Computed values

* alpha-quartz SiO2 (P3_221), pair made of a Si vacancy and an interstitial H atom, charge state -1: r²SCAN Bader partial charge q on one silicon atom lying 3.1 Å from the defect center 3.21 e, Bader partial charge q on one oxygen atom lying 3.3 Å from the defect center -1.61 e, avg. Bader charge (3 O sites, 3.4 Å from defect center) -1.61 e, avg. Bader charge (2 O sites, 3.6 Å from defect center) -1.62 e, avg. Bader charge (2 O sites, 3.7 Å from defect center) -1.62 e, Bader partial charge q on one oxygen atom lying 3.8 Å from the defect center -1.62 e
* Al2Sc (Fd-3m), Al-Sc divacancy: r²SCAN (remark: not checked against measurements) volume of migration 1.8 Å3, ν0 (Vineyard) 5.6 THz, magnitude of the unstable-mode frequency at the saddle point 2.3 THz
* GaP (F-43m), C substituting for Ga at an intrinsic stacking fault (ISF) on (111), charge state +1: PBEsol on rescaled r²SCAN geometries (VASP) (remark: not checked against measurements; uncertain by about 0.005 eV from the potential step across the fault) dopant segregation energy at the site closest to the fault plane, taken from the side of the polar fault with the lower dopant energy, negative values meaning segregation is favored 0.011 eV, dopant segregation energy at the most favorable site near the fault, taken from the side of the polar fault with the lower dopant energy, negative values meaning segregation is favored -0.028 eV
* clean Si(001)-2×1, with its top layer of P, neutral Sn atom on Si's site, 2.36 nm² cell: r²SCAN+rVV10 (remark: its k-points omit Γ, so the gap may be too wide) highest occupied level of the slab (with Sn in the sixth atomic layer, relative to vacuum) -5.83 eV, lowest unoccupied level of the slab (with Sn in the sixth atomic layer, relative to vacuum) -4.65 eV, highest occupied level of the slab (with Sn in the ninth atomic layer, relative to vacuum) -5.83 eV, lowest unoccupied level of the slab (with Sn in the ninth atomic layer, relative to vacuum) -4.65 eV
* gas-phase reaction WCl5 + Si(NH2)(OSiH3)3 → W(NH2)Cl4 + SiCl(OSiH3)3, second reactant: a molecular model of an amino group on oxide; surface modeled: silicon oxynitride: CCSD(T)//ωB97X-D3(BJ) (remark: not checked against measurements; strong spin-orbit coupling is left out) enthalpy of reaction at 298 K -59.4 kJ/mol
* amorphous multicomponent oxide with In, Ga and Zn cations in a mole ratio of 3:1:1, In atom (bonded to 6 O at 2.10 to 2.51 Å), quenched, defect-free, sample ID 4: LAK on r²SCAN geometries (remark: such values missed their lab check, which had only other elements; a learned potential made the glass) indium-115 quadrupolar coupling C_Q 182 MHz
* InGaZnO4 (amorphous, low density, 5.53 g/cm³), In atom (with a share of the trapped electrons; neighbours O at 2.20, 2.24, 2.26 and 2.34 Å; nearest metal Zn at 2.70 Å; 3.88 Å from the defect) at interstitial H (charge -1; as a hydroxyl; nearest metals In at 2.5 Å, In at 2.7 Å, Ga at 2.9 Å, In at 3.0 Å and Ga at 3.0 Å): r²SCAN (remark: not checked against measurements; a learned potential made the glass; it may ionize in a larger cell; metals trap two of the electrons, and in HSE06 such forms are almost never as stable as charge +1; without the cell's charged background, about 0.2 eV higher per unit of positive charge; with the core hole its sign may differ) initial-state contribution to the In 1s binding energy shift from the average over In atoms in the defect-free film 0.08 eV, In 1s binding energy shift without final-state effects, relative to the same atom in the absence of the defect 0.20 eV
* diamond cubic Si, pair made of a substitutional Pt atom and an interstitial F atom, charge 0, spin 1/2, about Cs symmetry, nucleus: F with 2 Si at 1.72 to 1.85 Å, part of the defect, 3.04 Å from the atom with the most spin: r²SCAN on HSE06 geometries (remark: sensitive to the k-mesh) Voronoi atomic spin population ρ 0.003 electrons